r²SCAN gives Sn3SiS8 [Pmmm] a density of states within about 0.4 eV of the Fermi level of 0.104 states/eV per atom.
r2SCAN+rVV10 gives B2 CaCd [Pm-3m] a density of states within about 0.4 eV of the Fermi level of 0.608 states/eV per atom.